First-principles data

When the etch step (*O)3Si(OCH3) + HF(g) + HF(g) → (*O)2SiF(OCH3) + *OH + HF(g) (HF breaking the Si-O back bond, with a second HF as the proton's relay) on α-cristobalite SiO2(101) with 4.9 OCH3 per nm² (in-plane cell area of 1.63 nm²) is calculated with HSE06-D3(BJ)//r2SCAN+rVV10 (remark: r2SCAN+rVV10 missed its lab check on barriers), the ΔE‡ relative to the adsorbed reactants is 1.32 eV, the transition-state energy minus the sum of the isolated reactant energies is 0.40 eV and the ΔE‡_rev (adsorbed products → TS) is 0.26 eV.